With HSE06 on r²SCAN+rVV10 geometries, we obtain for a freestanding (001)-oriented HfO2 thin film 6 cation layers thick, cut from the ferroelectric orthorhombic Pca2_1 phase (polar axis c, with 2 HCl taken up on each face per 26 Å² cell, faces named by its polarization as cut) (remark: not checked against measurements; the film left that phase as it relaxed, and what it became depends on the search) a surface excess energy per unit area relative to the parent crystal and gaseous HCl at 0 K, averaged over both sides of -0.050 J/m2 and a relative energy (references: bulk monoclinic P21/c and free HCl, 0 K) of 58.7 meV per cation. Calculations on a freestanding (111)-oriented Hf0.5Zr0.5O2 thin film 5 cation layers thick, cut from the ferroelectric orthorhombic Pca2_1 phase (polar axis c, Hf and Zr in alternate planes, with 2 × (OH⁻ added on the positive face and H⁺ added on the negative face) per 45 Å² cell) with PBEsol on r²SCAN+rVV10 geometries (remark: not checked against measurements; includes the effect of the field from its faces' net charge; it may have no barrier to the lower form; only metastable) yield a surface excess energy per unit area relative to the parent crystal and gaseous H2O at 0 K, averaged over both sides of 0.750 J/m2, a relative energy (references: bulk monoclinic P21/c and free H2O, 0 K) of 267.7 meV per cation and a reaction energy relative to the bare film per pair of charges added to the surfaces, with uptake of H2O (negative if favorable) of -1.700 eV. Calculations on the 7-cation-layer free-standing (0001) slab of hexagonal wurtzite ZnO (P63mc) (bare) with LDA on r²SCAN+rVV10 geometries (remark: not checked against measurements; unsure, as the film's gap is nearly or fully closed in r2SCAN+rVV10; includes the effect of the field from its faces' net charge) yield a surface excess energy per unit area relative to the parent crystal, averaged over both sides of 1.781 J/m2 and a total energy with respect to the bulk wurtzite structure (space group P63mc) of 287.1 meV per cation. With LDA on r²SCAN+rVV10 geometries, we obtain for a freestanding (001)-oriented ZrO2 thin film 6 cation layers thick, cut from the ferroelectric orthorhombic Pca2_1 phase (polar axis c, with 2 × (O added as a peroxide) on each face per 27 Å² cell, faces named by its polarization as cut) (remark: not checked against measurements; the film left that phase as it relaxed, and what it became depends on the search) a surface excess energy per unit area relative to the parent crystal and gaseous O2 at 0 K, averaged over both sides of 1.534 J/m2, a relative energy (references: bulk monoclinic P21/c and free O2, 0 K) of 466.1 meV per cation and a vacuum level difference between the polar faces (positive minus negative) of -0.01 eV.